With r²SCAN, we obtain for Nb8Ru in I4/mmm, #139 a permittivity at 633 nm (ε1) of -6.9 and a permittivity at 633 nm (ε2) of 30.

Calculations on Li2IrCl6 in R-3, #148 with r2SCAN+rVV10 yield an energy of formation of -1.33 eV/atom.